Computed values

Si-terminated hexagonal MoSi2(10-11) surface with a layer of adsorbed Cl atoms, supercell area of 1.07 nm² by optB88-vdW//rev-vdW-DF2 (remark: not checked against measurements; the surface itself rearranges; may be far too high, as forms that rebuild the surface were set aside) => adlayer formation energy per adsorbate at 11.2/nm², with gas-phase Cl2 as the reference state -1.67 eV, adlayer formation energy per adsorbate at 12.2/nm², with gas-phase Cl2 as the reference state -1.62 eV, adlayer formation energy per adsorbate at 14.1/nm², with gas-phase Cl2 as the reference state -1.39 eV
CN(ads) on Ru(10-15), supercell area of 1.35 nm² by r²SCAN+rVV10//rev-vdW-DF2 (remark: the surface itself rearranges) => average formation energy per adsorbate at a coverage of 11.8 nm⁻², relative to gas-phase CH4, NH3 and H2 2.42 eV, average formation energy per adsorbate at a coverage of 14.8 nm⁻², relative to gas-phase CH4, NH3 and H2 2.80 eV, average formation energy per adsorbate at a coverage of 15.5 nm⁻², relative to gas-phase CH4, NH3 and H2 2.86 eV
C5H5 adsorbed on Ir(211), supercell area of 1.09 nm² by optB88-vdW//rev-vdW-DF2 (remark: not checked against measurements) => integral formation energy per adsorbate at 0.9 nm⁻², CH4(g)/H2(g) references 3.28 eV, integral formation energy per adsorbate at 1.8 nm⁻², CH4(g)/H2(g) references 3.39 eV, integral formation energy per adsorbate at 2.7 nm⁻², CH4(g)/H2(g) references 3.64 eV, integral formation energy per adsorbate at 3.7 nm⁻², CH4(g)/H2(g) references 4.22 eV
an adlayer of atomic P on Ni-terminated δ-Ni2Si(100) (axes b < a < c), 1.05 nm² cell by optB88-vdW//rev-vdW-DF2 (remark: not checked against measurements; the surface itself rearranges) => integral formation energy per adsorbate at 11.5 nm⁻², PH3(g)/H2(g) references -0.68 eV
layer of atomic hydrogen adsorbed on silicon-terminated C49-TiSi2(021) (cell axes ordered a < c < b), supercell area of 1.36 nm² by RPBE//rev-vdW-DF2 (remark: not checked against measurements) => adlayer formation energy per adsorbate at 18.4/nm², with gas-phase H2 as the reference state -0.04 eV
an adlayer of BH on Mo(110), 1.12 nm² cell by r²SCAN+rVV10//rev-vdW-DF2 => integral formation energy per adsorbate at 0.9 nm⁻², BH3(g)/H2(g) references -1.80 eV, integral formation energy per adsorbate at 5.3 nm⁻², BH3(g)/H2(g) references -2.07 eV, integral formation energy per adsorbate at 8.0 nm⁻², BH3(g)/H2(g) references -2.05 eV, integral formation energy per adsorbate at 10.7 nm⁻², BH3(g)/H2(g) references -2.02 eV, integral formation energy per adsorbate at 14.3 nm⁻², BH3(g)/H2(g) references -1.98 eV, integral formation energy per adsorbate at 16.9 nm⁻², BH3(g)/H2(g) references -1.82 eV
SiCl/CoSi2(110), Co/Si-terminated surface, supercell area of 1.21 nm² by optB88-vdW//rev-vdW-DF2 (remark: not checked against measurements; the surface itself rearranges; at best metastable in rev-vdW-DF2; a forced packing, past saturation) => average formation energy per adsorbate at a coverage of 10.7 nm⁻², relative to gas-phase SiH4, HCl and H2 -1.00 eV
adsorbed layer of P atoms on Al/Co-terminated CoAl(110), supercell area of 0.91 nm² by r²SCAN+rVV10//rev-vdW-DF2 (remark: not checked against measurements; the energy of spin polarization is rev-vdW-DF2's; the slab's lower magnetic state isn't used) => integral formation energy per adsorbate at 5.5 nm⁻², PH3(g)/H2(g) references -1.51 eV, integral formation energy per adsorbate at 6.6 nm⁻², PH3(g)/H2(g) references -1.41 eV, integral formation energy per adsorbate at 8.8 nm⁻², PH3(g)/H2(g) references -1.26 eV
an adlayer of atomic Si on Si/Ti-terminated Ti5Si3(0001), 1.44 nm² cell by optB88-vdW//rev-vdW-DF2 (remark: not checked against measurements; lies above a mixture of thinner and denser layers in rev-vdW-DF2; its magnetic state may differ from rev-vdW-DF2's) => integral formation energy per adsorbate at 14.6 nm⁻², SiH4(g)/H2(g) references -0.23 eV
CH3O adlayer on the Ni/Si-terminated NiSi(010) surface (b < a < c), supercell area of 1.16 nm² by RPBE//rev-vdW-DF2 (remark: not checked against measurements) => average formation energy per adsorbate at a coverage of 0.9 nm⁻², relative to gas-phase CH4, H2O and H2 0.45 eV, average formation energy per adsorbate at a coverage of 1.7 nm⁻², relative to gas-phase CH4, H2O and H2 0.49 eV, average formation energy per adsorbate at a coverage of 3.5 nm⁻², relative to gas-phase CH4, H2O and H2 0.57 eV, average formation energy per adsorbate at a coverage of 5.2 nm⁻², relative to gas-phase CH4, H2O and H2 0.57 eV, average formation energy per adsorbate at a coverage of 6.9 nm⁻², relative to gas-phase CH4, H2O and H2 0.64 eV
SiH(ads) on Rh(111), supercell area of 1.01 nm² by optB88-vdW//rev-vdW-DF2 => integral formation energy per adsorbate at 1.0 nm⁻², SiH4(g)/H2(g) references -1.73 eV, integral formation energy per adsorbate at 4.0 nm⁻², SiH4(g)/H2(g) references -1.75 eV, integral formation energy per adsorbate at 6.0 nm⁻², SiH4(g)/H2(g) references -1.75 eV, integral formation energy per adsorbate at 7.9 nm⁻², SiH4(g)/H2(g) references -1.71 eV, integral formation energy per adsorbate at 9.9 nm⁻², SiH4(g)/H2(g) references -1.56 eV, integral formation energy per adsorbate at 12.9 nm⁻², SiH4(g)/H2(g) references -1.22 eV
nitrogen adatom layer on (010)-oriented ScSi with Sc/Si surface termination (axes chosen so that c < a < b), supercell area of 1.16 nm² by rev-vdW-DF2 (remark: not checked against measurements; the surface itself rearranges; the thin slab's top layer has slid) => adlayer formation energy per adsorbate at 13.8/nm², with gas-phase N2 as the reference state -1.43 eV
CH3C/RuAl(100) adlayer system with Al termination, supercell area of 1.07 nm² by optB88-vdW//rev-vdW-DF2 (remark: not checked against measurements) => integral formation energy per adsorbate at 7.4 nm⁻², CH4(g)/H2(g) references 2.70 eV, integral formation energy per adsorbate at 8.4 nm⁻², CH4(g)/H2(g) references 2.74 eV